DFT results

crystal; symmetry; method; magnetic moment [μB per atom]
CaU(PO4)2; Pnma; r2SCAN+U; 0.2
NbVMoO6; C2/c; r2SCAN+U; 0.4
K2NaAs2; C2/c; r2SCAN+rVV10; 0.2
HfIrGa; P-62m; r2SCAN; 0.0
Re2NS2Cl11; C2/c; r2SCAN+rVV10; 0.0
CoSb2O3At2; P-1; r2SCAN+rVV10; 0.0
UPu4O10; I4/m; r2SCAN+U; 1.2
Ba3Cr2ZrO9; C2; r2SCAN+U; 0.0
Cs2MgPu2S6; C2/m; r2SCAN+rVV10; 0.7
Cs2UBr4F2; C2/m; r2SCAN+U; 0.2
Sc8AgTe3; Pm; r2SCAN; 0.0
KNp4O12; Im-3m; r2SCAN; 0.1
HfZrFeRu; F-43m; r2SCAN; 0.0
Ca3PuN4; P2/c; r2SCAN; 0.0
Bi2CdIrO8; Cmmm; r2SCAN; 0.0
RbCaCoBr5; C2/c; r2SCAN+U+rVV10; 0.0